orthorhombic ordered Sc0.4Ga0.4In0.2N (space group Immm) by DFT-HSE06 (remark: doubtful: the cell and its end members may not have kept one structure) -> ΔH_mix relative to Sc4InN5 (Immm) and Ga4InN5 (Immm) 38.11 meV atom⁻¹